Simulation summary

SnTi2 in Pnma | DFT-r2SCAN | formation energy per atom -0.38 eV/atom
In6TeS2Se3 in Cm | rVV10 | formation energy per atom -0.48 eV/atom
CuBa2O4 in I4/mmm | WC | formation energy per atom -1.91 eV/atom
Ti5Sb3 in I4/mcm | r2SCAN+rVV10 | formation energy per atom -0.55 eV/atom
ordered Sn0.5Ge0.5Bi2Te4 in P2/m | r2SCAN+rVV10 | formation energy per atom -0.23 eV/atom
MgCa5 in P4/mmm | DFT-PBEsol | formation energy per atom -0.02 eV/atom
Ni2CuCo3W2 in C2 | DFT-r2SCAN | formation energy per atom 0.16 eV/atom
SnHfGe2O8 in Cmmm | DFT-HSE06 | formation energy per atom -2.09 eV/atom
Cs3H2F in I4/mmm | DFT-r2SCAN | formation energy per atom -1.13 eV/atom
SnZr2 in Pnma | WC (remark: doubtful: it includes the strain energy of another functional's geometry) | formation energy per atom -0.55 eV/atom
WRh in P4/mmm | DFT-r2SCAN | formation energy per atom -0.15 eV/atom
AlGa2N2As in Imm2 | DFT-PBEsol | formation energy per atom -0.38 eV/atom
CuCo2NbTi in Pmc21 | PET-OMat-S (machine-learned potential) | formation energy per atom -0.14 eV/atom
NiCu5V2 in P-4m2 | DFT (LDA) (remark: doubtful: it includes the strain energy of another functional's geometry) | formation energy per atom 0.11 eV/atom
LaNaCs2Br4Cl2 in I4/mmm | SevenNet-l3i5+D3(BJ) (machine-learned potential) | formation energy per atom -2.16 eV/atom
FePdCo3 in Cmcm | DFT-HSE06 (remark: doubtful: it includes the strain energy of another functional's geometry) | formation energy per atom -0.06 eV/atom
ZrICl in C2/m, two-dimensional structure, 1 layer thick | mBEEF (remark: doubtful: it includes the strain energy of another functional's geometry) | formation energy per atom -1.43 eV/atom
Pd20Te7 in R-3 | r2SCAN+SOC (remark: doubtful: it includes the strain energy of another functional's geometry) | formation energy per atom -0.28 eV/atom
ZrCu2S3 in C2/m | mBEEF (remark: doubtful: it includes the strain energy of another functional's geometry) | formation energy per atom -0.97 eV/atom
ordered B2CSe0.25S0.75 in C2 | RPA@r2SCAN | formation energy per atom -0.25 eV/atom
ordered Ba0.25Sr0.75Ir in Pm | BEEF-vdW | formation energy per atom -0.28 eV/atom
PtNi3 in P63/mmc | BEEF-vdW | formation energy per atom -0.04 eV/atom
MnC4N6 in P42/mnm | DFT-r2SCAN (remark: not the ground state) | formation energy per atom 0.14 eV/atom
Sn3S3Se2Te in Cm, two-dimensional structure, 1 layer thick | r2SCAN+rVV10 (remark: doubtful: it includes the strain energy of another functional's geometry) | formation energy per atom -0.36 eV/atom
Ru5Ti4Si in P4/mmm | r2SCAN+SOC (remark: doubtful: it includes the strain energy of another functional's geometry) | formation energy per atom -0.83 eV/atom
Cu4LuYO8 in I-4 | DFT-PBEsol | formation energy per atom -1.76 eV/atom
IrCoNiAl3 in Amm2 | DFT-HSE06 (remark: doubtful: it includes the strain energy of another functional's geometry) | formation energy per atom -0.85 eV/atom
KNO2 (potassium nitrite) in P21/c | DFT (LDA) (remark: doubtful: it includes the strain energy of another functional's geometry) | formation energy per atom -1.17 eV/atom; vs experiment: KNO2 (rhombic): formation enthalpy = -88.39 kcal/mol (298 K)
Ag3Br5 in C2/m | DFT-r2SCAN | formation energy per atom -0.49 eV/atom
Bi2S2Se in Immm | rev-vdW-DF2 (remark: doubtful: it includes the strain energy of another functional's geometry) | formation energy per atom -0.37 eV/atom
Ag2Ni4Mg5Li7 in Cm | MACE-MPA-0 (machine-learned potential) | formation energy per atom -0.04 eV/atom
Au2CuPt2Ba in Cccm | DFT-PBEsol | formation energy per atom -0.37 eV/atom